Calculated properties

Formula & Space group & Case & Method & E_f [eV atom⁻¹] & observed \\
\hline
Ge3ZrSn2O9 & Cmmm & - & MACE-MPA-0 (machine-learned potential) & -1.59 & - \\
Mn6Ga2CN & P4/mmm & - & GGA-PBE & -0.24 & - \\
PbZrO2Se & P4/mmm & - & DFT-LDA & -2.01 & - \\
HgAg6Cl8 & Fm-3m & - & PET-OMat-S (machine-learned potential) & -0.61 & - \\
Mg5ZnO6 & Cm & - & SevenNet-0 (machine-learned potential) & -2.47 & - \\
ordered Sc0.5In0.5N & Cm & - & GGA-PBE & -0.79 & - \\
In6Te2Se3S & Cm & - & PET-OMAD-S+D3(BJ) (machine-learned potential) & -0.36 & - \\
ScMn2AlAs & I4mm & ferromagnetic & DFT-LDA & -0.35 & - \\
beta-HgS & F-43m & - & PBE+D3(BJ) & -0.22 & formation enthalpy = -53.6 kJ/mol, or -0.278 eV/atom (black, cubic) \\
La2CuMn3Ge4 & P-4m2 & - & GGA-PBE & -0.48 & - \\
In2PbGeI2 & - & atomically thin sheet & SevenNet-l3i5 (machine-learned potential) & -0.28 & - \\
Ba2Y2Ni4O11 & Cmmm & - & PBE+U & -2.21 & - \\
TaNb2WP4 & R3m & - & GGA-PBE & -0.34 & - \\
CaSrHfZrO6 & F-43m & - & SevenNet-0 (machine-learned potential) & -3.25 & - \\
HfZr2GeO8 & Cm & - & vdW-DF2 & -3.16 & - \\
NaBa2LaTi4O12 & P4/mmm & - & GGA-PBE & -3.05 & - \\